Computed values

LiAlSn2O6 (lithium aluminum tin oxide) [R3, no. 146] by MACE-MPA-0 (machine-learned potential) => ΔH_f -2.1 eV per atom
PtSi (platinum silicide) [P213, no. 198] by SCAN => electronic density of states near the Fermi level (within about 0.2 eV) 0.151 states/eV per atom